[r2SCAN] TaB2 (space group #191), tin diffusing interstitially: magnetic moment of Sn in the lowest-energy state = 0 μB, relaxation volume Ω_rel of the lowest-energy state = 32.8 Å³, nearest tin-boron separation in the lowest-energy state = 2.11 Å, nearest tin-tantalum separation in the lowest-energy state = 2.66 Å